Calculated properties

r2SCAN on HSE06 geometries predicts that a fluorine–calcium defect pair (FO–CaY) in cubic Y2O3 (charge -1, spin 1/2, on the Y site with 6 O at a mean 2.28 Å, about C1 symmetry, nucleus: Y with 5 O at 2.22 to 2.33 Å and 1 F at 2.42 Å, 4.0 Å from the atom with the most spin) (remark: hardly checked against measurements for such a metal; the orbital term is left out, and may be large; the isotropic part lacks core polarization) has a ⁸⁹Y isotropic hyperfine coupling constant of -31.5 MHz and an A_dip(⁸⁹Y) (A∥ = A_iso + 2A_dip) of -3.76 MHz.

optB88-vdW//rev-vdW-DF2 predicts that the elementary step NH3* → NH2* + H* on EtCp-covered Ru(10-15) (1.8 EtCp nm⁻²) (simulation cell of 1.69 nm² in the surface plane) (remark: the same calculation in rev-vdW-DF2 missed its lab check on clean surfaces' barriers; any barrier to entering the layer is left out) has a transition-state energy relative to the gas-phase reactant of -0.06 eV.

hybrid DFT (HSE06) gives N_O defect near the interface between amorphous SiO2 and the amorphous InGaZnO4 beneath it (z = 2.5 Å into a-InGaZnO4 (z = 0 at interface 1), bonding neighbors: 1 Ga, 1 In, 1 Zn) (remark: one site in one model; includes a wider rearrangement of the stack; not converged with the cell's size; this method missed its lab check) an effective correlation energy U_eff at charge state +1 of -0.95 eV and an effective correlation energy U_eff at charge state 0 of 0.20 eV.

ωB97X-D3(BJ) gives gaseous Co(vtms)(CO)2(NO)⁻ (doublet, anion of: dicarbonyl(nitrosyl)(vinyltrimethylsilane)cobalt) a Hirshfeld spin population on the vinyltrimethylsilane ligand of 0.12, a minimum stockholder (Hirshfeld) spin population summed over C and O of one carbonyl ligand of 0.06, a maximum Hirshfeld spin on an individual carbonyl ligand of 0.09 and a Hirshfeld-partitioned spin population on the NO group of 1.44.

HSE06 ΔSCF predicts that an N atom (bonded to 2 Al at 1.84 to 1.96 Å and 2 Ga at 1.90 to 1.91 Å; 4.6 Å from the defect's centre; 1.3 Å into the Al0.25Ga0.75N from the interface at the N face (000-1) of Al0.25Ga0.75N) at an N vacancy (charge +2; spin moment 1 μB; 5.8 Å into the Al0.25Ga0.75N from the interface at the N face (000-1) of Al0.25Ga0.75N) in a stack of Si3N4/Al0.25Ga0.75N system (polar Al0.25Ga0.75N orientations) (remark: atoms' shifts narrowly missed their lab check; one small model of the interface; the mean of any spin-split line) has a N 1s core-level shift relative to the mean binding energy inside defect-free Al0.25Ga0.75N of 0.38 eV.

hybrid DFT (HSE06) predicts that a vacancy–silicon defect pair (VAl–SiAl) in AlN (charge 0, spin 1, about C1 symmetry, nucleus: Al with 4 N at 1.87 to 1.90 Å, 1.87 Å from the atom with the most spin) (remark: the isotropic part lacks core polarization) has a smallest-magnitude principal value of the ²⁷Al hyperfine tensor of -13.2 MHz, an intermediate-magnitude principal value of the ²⁷Al hyperfine tensor of -14.6 MHz and a ²⁷Al principal hyperfine constant Aii (largest in magnitude) of -14.9 MHz.

PBEsol on HSE06 geometries predicts that nickel on the zirconium site (NiZr) in monoclinic ZrO2 in No. 14 (charge +2, spin 1, about C1 symmetry, nucleus: Zr with 7 O at 2.03 to 2.38 Å, 2.38 Å from the atom with the most spin) (remark: a lower, rearranged state exists) has an integrated spin magnetization in the atom's Voronoi volume of -0.018 electrons.

PBEsol (partly with r2SCAN force constants) + T-matrix and Boltzmann transport gives tungsten on the germanium site (WGe) in rutile GeO2 in No. 136 (net charge +1, 1 unpaired e⁻, 1E20 defects/cc, free-carrier scattering omitted) (remark: the same calculation in r2SCAN missed its lab check on dopants that give free carriers; the defect's scattering is probably a little low; leaves out scattering by the defect's spin or reorientation) an average inverse phonon lifetime due to defects at 1.5 THz of 0.79 ns⁻¹, an average inverse phonon lifetime due to defects at 2 THz of 3.1 ns⁻¹, an average inverse phonon lifetime due to defects at 3 THz of 50 ns⁻¹, an average inverse phonon lifetime due to defects at 4 THz of 120 ns⁻¹, an average inverse phonon lifetime due to defects at 6 THz of 56 ns⁻¹ and an average inverse phonon lifetime due to defects at 8 THz of 36 ns⁻¹.

r2SCAN with half a core hole predicts that an O atom (neighbours Zn at 2.08 Å (which has 4 O), In at 2.08 Å (5 O), In at 2.12 Å (4 O), Ga at 2.12 Å (5 O)) in low-density a-InGaZnO4 (ρ = 4.75 g/cm³) (sample 6, generated by quenching, no defect introduced, smeared by 1 eV, energy axis anchored to the peak position measured for ZnO) (remark: such values missed their lab check; a learned potential made the glass) has a leading-edge position of the O K-edge XAS at σ_abs = 0.25 Mb of 531.27 eV, an O K-edge XAS centroid (528–548 eV) of 538.69 eV, an O K-edge NEXAFS peak position (1st of 3) of 535.4 eV, an O K-edge absorption peak energy (2nd of 3 peaks) of 538.5 eV and a hν at O K-edge XAS peak 3 of 3 of 546.0 eV.

r2SCAN+rVV10 gives polar orthorhombic (Pca21) Hf0.5Zr0.5O2 with Y on 12.5% of the cation sites and compensating vacancies on 3.12% of the O sites ((001) film at +2% biaxial strain, one quasi-random Hf14Zr14Y4O62 cell, uniform polarization reversal with oxygen crossing the cation planes, through Pbcm) an anion switching displacement relative to the cations (mean) of 0.775 Å and an average dynamical charge per anion along the switching path of -2.06 e.

harmonic transition-state theory on RPBE//rev-vdW-DF2 predicts that the reaction Sc(Me-amd)Cp2* → Sc(Me-amd)(Cp)* + (Cp)* on Al/Sc-terminated Al3Sc(111) (Me-amd: N,N'-dimethylacetamidinate) (remark: no saddle, as the path falls straight to the products) has a log10 of the reverse rate constant in s⁻¹ at 300 °C, per site at unit coverages of -3.9 and a common logarithm of the reaction probability per molecule striking the surface from the gas at 300 °C of -20.4.

HSE06-D3(BJ)//r2SCAN+rVV10 with a CCSD(T) cluster correction gives the etch step (*Si)GeCl3 + Cl(g) → *Si• + GeCl4(g) (Cl• breaking the last Ge-Si back bond, from the Ge side; once the site has reacted with 2 Cl2) on Si0.5Ge0.5(100)-(2×1), with one Cl on each dimer atom (at a site where one Ge atom starts bonded to Cl at 2.17, Cl at 2.17, Cl at 2.17, Si at 2.52 Å, 1.22 nm² cell) (remark: this method missed its lab check on barriers; includes the strain of a crowded layer; one random arrangement of the alloy; semilocal DFT tends to lower or remove radicals' barriers) an intrinsic barrier from the adsorbed state of 0.60 eV and an Ea,overall (largest rise from any state to a later one, incl. desorption) of 0.60 eV.